MgRh6GeAs3 in P-6m2, No. 187 / r²SCAN / density of states at the Fermi level: 0.45 per eV per atom
SrLaAuSn in F-43m / r²SCAN / density of states at the Fermi level: 0.042 per eV per atom
TiMn4Co10Ga5 in R-3m, No. 166 / r²SCAN / density of states at the Fermi level: 0.43 per eV per atom
CaGe3 in R-3m, No. 166 / r²SCAN / density of states at the Fermi level: 0.38 per eV per atom
LaCo2Cu in R-3m, No. 166 / r²SCAN / density of states at the Fermi level: 0.75 per eV per atom
Cu2AuAl in I4/mmm, No. 139 / r²SCAN / density of states at the Fermi level: 0.27 per eV per atom
V4Mo3Fe in P4/mmm, No. 123 / r²SCAN / density of states at the Fermi level: 0.59 per eV per atom
LaPd3Ge in Cmcm, No. 63 / r²SCAN / density of states at the Fermi level: 0.54 per eV per atom
Pd3As in I-4, No. 82 / r²SCAN / density of states at the Fermi level: 0.38 per eV per atom
ScRh2Si2 in I4/mmm, No. 139 / r²SCAN / density of states at the Fermi level: 0.41 per eV per atom
CrRhO4 in I41md / r2SCAN+U / density of states at the Fermi level: 0.15 per eV per atom
Ca2CoGa6 in P-3m1, No. 164 / r²SCAN / density of states at the Fermi level: 0.42 per eV per atom